formula & space group & theory & result & expt. \\
\hline
monoclinic NiRuSe4 & P2_1/c & DFT-r2SCAN & Néel transition temperature 178 K; magnetic ordering temperature in the mean-field approximation 239 K; Curie–Weiss temperature -149 K; bandwidth of spin-wave excitations 83 meV; spin-wave velocity v_sw (maximum) 35 km/s; minimum spin-wave velocity 23 km/s & - \\
monoclinic NaMnGe2O6 & C2/c & r2SCAN+U & 11 component of the elastic stiffness tensor in Voigt notation 209 GPa; 12 component of the elastic stiffness tensor in Voigt notation 67.8 GPa; 13 component of the elastic stiffness tensor in Voigt notation 45.1 GPa; 22 component of the elastic stiffness tensor in Voigt notation 168 GPa; 23 component of the elastic stiffness tensor in Voigt notation 50.7 GPa; 33 component of the elastic stiffness tensor in Voigt notation 190 GPa & - \\
monoclinic Ba6Si2O & P2_1/c & DFT-r2SCAN & electron effective mass along an axis tilted 23 degrees from [101] 0.56 m0; electron effective mass along the b axis 0.76 m0; electron effective mass along an axis tilted 13 degrees from [10−1] 1.2 m0 & - \\
monoclinic Hf4Rh5Pt & C2/m & DFT-r2SCAN & formation energy -0.99 eV per atom & - \\
triclinic C12H12AgN3O3S & P-1 & r2SCAN+rVV10 shifted to the HSE06 gap & n (λ = 589 nm, E at 41° to b) 1.75; refractive index at 589 nm in a direction 35° from the a axis 1.84; n (λ = 589 nm, E at 45° to c) 1.91 & - \\
orthorhombic LaEu2PdPt2Pb3 & Amm2 & DFT-r2SCAN & resistivity × MFP, worst axis 40.0 ×10⁻¹⁶ Ω m² & - \\
LaCuO3 & Pnma & DFT-r2SCAN & 2p orbital population per O atom (occupied states) 4.9; normalized first moment of the occupied O 2p projected density of states about the VBM -2.79 eV & - \\
orthorhombic NaO2 & Pbca & DFT-r2SCAN & 44 component of the elastic stiffness tensor in Voigt notation 11.4 GPa; 55 component of the elastic stiffness tensor in Voigt notation 13.7 GPa; 66 component of the elastic stiffness tensor in Voigt notation 10.9 GPa & - \\
Pd15PtCu4 & P4/mmm & DFT-r2SCAN & palladium 4d density of states at the Fermi energy per eV per palladium atom 1.22; platinum 5d density of states at the Fermi energy per eV per platinum atom 1.63; copper 3d density of states at the Fermi energy per eV per copper atom 0.20 & - \\
tetragonal SrRhZnSn2 & P4/nmm & DFT-r2SCAN & interband part of Im ε(ω) at a photon energy of 3 eV 9.8; interband part of Im ε(ω) at a photon energy of 5 eV 5.7 & - \\
monoclinic NaAgS2O3·H2O & Pc & DFT-r2SCAN & modulus of rigidity 11.7 GPa; E-modulus 31.4 GPa; Poisson's ratio ν 0.34; calculated density 3.19 g/cc; bulk modulus 32.4 GPa; universal anisotropy 0.49 & - \\
Nb2Rh2GaSb & I-42d & DFT-r2SCAN & average Bader charge of Nb 1.34 e; average Bader charge of Rh -1.32 e; average Bader charge of Ga 0.08 e; average Bader charge of Sb -0.12 e & - \\
orthorhombic LiAcO2 & Cmcm & DFT-r2SCAN & E above hull 25 meV/atom; cohesive energy E_c 5.66 eV per atom; calculated density 8.10 g/cc; ΔE_f with SOC -2.965 eV per atom & - \\
orthorhombic CdTe & Pnma & r2SCAN+rVV10 & formation energy -0.44 eV per atom & CdTe (ZnS type, F-43m): formation enthalpy -24.33 kcal/mol (298 K) \\
tetragonal Pd5Pt4Si4 & I4/m & DFT-r2SCAN & palladium 4d density of states at the Fermi energy per eV per palladium atom 0.17; platinum 5d density of states at the Fermi energy per eV per platinum atom 0.17; silicon 3p density of states at the Fermi energy per eV per silicon atom 0.21 & - \\
orthorhombic TiPd2Cu & Pmmn & DFT-r2SCAN & interband part of Im ε(ω) at a photon energy of 3 eV 22; interband part of Im ε(ω) at a photon energy of 5 eV 7.1 & - \\
tetragonal TiPd2Ag & P4/mmm & DFT-r2SCAN & real permittivity ε′ at 633 nm 9.0; optical dielectric constant (imaginary part, 633 nm) 28 & - \\
cubic La6Sn2CN & Fm-3m & DFT-r2SCAN & small-sphere absorption in water over the 400–700 nm range 16 μm²/μm³; small-sphere absorption in water over the 700–1350 nm range 8.7 μm²/μm³ & - \\
rhombohedral Fe4NiGe2 & R-3m & DFT-r2SCAN & 3d orbital population per Fe atom (occupied states) 6.8; E_F-referenced center of mass of the occupied Fe 3d partial DOS -2.69 eV; 3d orbital population per Ni atom (occupied states) 8.9; E_F-referenced center of mass of the occupied Ni 3d partial DOS -2.29 eV; 4s orbital population per Ge atom (occupied states) 1.5; E_F-referenced center of mass of the occupied Ge 4s partial DOS -9.85 eV & - \\
Mg2CdO2(SO4) & P-1 & DFT-r2SCAN & cell volume per atom 11.9 Å³ per atom & - \\
monoclinic BiCrCl6 & C2 & r2SCAN+U+rVV10 & avg. spin mag. moment per Cr (own + induced) 3 Bohr magnetons & - \\
rhombohedral K3Tl3PbO8 & R-3m & DFT-r2SCAN & band gap E_g neglecting spin-orbit coupling (r2SCAN) 1.36 eV & - \\
monoclinic Li2SnGeSe4 & Cm & r2SCAN+rVV10 shifted to the HSE06 gap & theoretical blueshift of the absorption onset from the bandgap 0.17 eV; photon energy at which the direct absorption coefficient reaches 10 μm⁻¹ 2.43 eV; direct absorption coefficient at 589 nm 0.00 per μm; ideal solar conversion efficiency of a 0.5 micron thick PV cell without phonon-assisted absorption 15.5 % & - \\
Pt2ZrGa & Fm-3m & DFT-r2SCAN & L* value 69; CIELAB a* 1; CIELAB b* (+ yellow, − blue) 5; chroma (C*_ab) 6 & - \\
orthorhombic Ag2PdF5 & Immm & DFT-r2SCAN & modulus of rigidity 15.8 GPa; E-modulus 43.9 GPa; Poisson's ratio ν 0.39; calculated density 6.14 g/cc; bulk modulus 61.1 GPa; universal anisotropy 5.6 & - \\
In4Te3Se & Pmn21 & r2SCAN+rVV10 & electric field gradient V_zz at Se -21.4 ×10²¹ V/m²; η_Q(Se) 0.63 & - \\
CaAl2Si2-type BaCd2As2 & - & r2SCAN+rVV10 & electric field gradient V_zz at As -2.06 ×10²¹ V/m²; η_Q(As) 0.00; As NQCC (absolute value) 15.5 MHz; highest nuclear quadrupole resonance frequency of arsenic 7.73 MHz & - \\
monoclinic Ca2Pt2Sn3 & C2/m & DFT-r2SCAN & interband part of Im ε(ω) at a photon energy of 3 eV 9.2; interband part of Im ε(ω) at a photon energy of 5 eV 7.5 & - \\
K5CdF8 & I-4 & DFT-r2SCAN & resistivity × MFP, worst axis 409 ×10⁻¹⁶ Ω m²; transport spin polarization P_t -100 % & - \\
hexagonal V2Rh3Pt3 & P-6m2 & DFT-r2SCAN & interband part of Im ε(ω) at a photon energy of 3 eV 24; interband part of Im ε(ω) at a photon energy of 5 eV 7.0 & - \\
hexagonal Mn4ZnGaN2 & P-6m2 & DFT-r2SCAN & formation energy -0.40 eV per atom & - \\
monoclinic C12H18O5 & Pc & r2SCAN+rVV10 & cell volume per atom 8.2 Å³ per atom & - \\